In8Al4P6SbAs5 (#8); DFT-r2SCAN; mean distance from As to its 4 nearest neighbours: 2.582 Å; mean distance from Sb to its 4 nearest neighbours: 2.729 Å
HfZr3CN3 (#221), neutral N-site vacancy, pure-element reservoirs, 32-atom supercell; PET-OMAD-S (machine-learned potential); formation energy: 3.7 eV
Y2InP (yttrium indium phosphide) (#166), (11-20) surface, t_film = 3.9 Å; DFT-r2SCAN; mean distance to the nearest neighbour: 2.764 Å; distance between the film's outermost nuclei: 1.822 Å; shortest distance between two atoms: 2.679 Å
BeCuAgCl4 (beryllium copper silver chloride) (#82); PET-OMAD-S (machine-learned potential); shear modulus (Hill average): 7.14 GPa; Young's modulus (Hill average): 19.65 GPa; highest zone-centre vibration of the computed cell: 538.7 cm⁻¹; energy of mixing from BeCu2Cl4 and BeAg2Cl4 in the I-42m structure: 1.384 meV/atom; Poisson's ratio (Hill average): 0.376; longitudinal speed of sound in a polycrystal: 3.217 km/s